Simulation summary

a mean-field microkinetic model on optB88-vdW//rev-vdW-DF2 (worse than guessing on published processes) run on Ru thermal ALD process [RuCl2(CO)3]2/HCOOH on Ru(0001), doses: 10 Pa for 2 s then 100 Pa for 10 s, with 5 s purges (remark: this model missed its lab check; the model has no sink for the precursor's carbon, so any that stays limits growth; unlimited, CVD-like growth from an endless supply of gas, with solid RuO2 favoured) finished: net growth per cycle (GPC) of Ru at 400 °C = 3.1 atoms/nm²